DFT results

When Cs2I6MnNi (P-3m1) is calculated with B3LYP, the theoretical energy of the lowest unoccupied state relative to the highest occupied state is 2.582 eV and the largest atomic spin magnetic moment is 4.459 μ_B.
When Bi substituting for Se in HfSSe (P3m1) (25% Bi) is calculated with MS2, the theoretical energy of the lowest unoccupied state relative to the highest occupied state is 0.000 eV.
When Br substituting for S in Sb2SSeTe (P-1) (1 in 6) is calculated with PW91, the theoretical energy of the lowest unoccupied state relative to the highest occupied state is 0.000 eV.
When Hg4Se5Zn (R3m) is calculated with GGA-PBE, the theoretical energy of the lowest unoccupied state relative to the highest occupied state is 0.000 eV.